Computed values

PET-OMat-S (machine-learned potential) predicts that Mg2RuCu in P4/mmm (+3% biaxial strain in the (110) plane) has a volume of 15.7 Å3/atom.

SevenNet-l3i5 (machine-learned potential) gives InCdCrBr6 in P312 a volume of 33.0 Å3/atom.

r²SCAN predicts that BaMnNiAs2 in I-4m2 (spins parallel) has a volume of 21.4 Å3/atom.

PET-OMat-S (machine-learned potential) gives CsCl3 in R-3m a volume of 51.2 Å3/atom.

r²SCAN gives KNaLiAu3P2 in R3m a volume of 22.3 Å3/atom.

vdW-DF3-opt2 predicts that C16H20S2 in P-1 (at 4 GPa) has a volume of 7.5 Å3/atom.

PET-OMat-S+D3(BJ) (machine-learned potential) predicts that Sr2SI2 in P-3m1 has a volume of 36.2 Å3/atom.

PET-OMat-S (machine-learned potential) predicts that Mg3ZnAl2P2N8 in P1 has a volume of 10.9 Å3/atom.

PET-OMat-S (machine-learned potential) gives Ti2Ni4ZnAl in P-3m1 a volume of 13.3 Å3/atom.

GGA-PBEsol gives PbHgZnTe3 in I4mm a volume of 27.9 Å3/atom.

GGA-PBEsol gives InB6As7 in R3 a volume of 15.2 Å3/atom.

MACE-MPA-0 (machine-learned potential) predicts that Ag2CdSiSe3Te in Cm (at 0.5 GPa) has a volume of 27.7 Å3/atom.